DFT results

formula & symmetry & functional & result \\
\hline
Cr$_{3}$Cl$_{5}$F & Cmmm & r2SCAN+U+rVV10 shifted to the HSE06 gap & photon energy at which the direct absorption coefficient reaches 1 μm⁻¹ 3.36 eV; calculated absorption threshold measured from the band-gap energy 0.01 eV; photon energy at which the direct absorption coefficient reaches 10 μm⁻¹ 3.41 eV; absorption coefficient at 589 nm from direct transitions 0.00 per μm; ideal PCE at 0.5 μm absorber thickness (direct transitions only) 1.9 % \\
NdVGe$_{3}$ & P6$_{3}$/mmc & r²SCAN & N(E$_{F}$) 0.15 per eV per atom \\